Simulation summary

Formula, Symmetry, Case, Functional, Result
MoSi6W2, -, "(001) thin film, about 10 Å thick ({100} on the underlying tetragonal axes), with Ta for the outermost W", LDA, density of states N(E) averaged over approximately EF ± 0.2 eV 0.455 states/eV per atom
1T-CrTe2, P-3m1, -, revPBE, density of states N(E) averaged over approximately EF ± 0.2 eV 0.485 states/eV per atom; average vF 5.417 10⁵ m/s; spin polarization ratio near the Fermi energy 46.50 %; largest local spin magnetic moment μ_spin 2.715 μ_B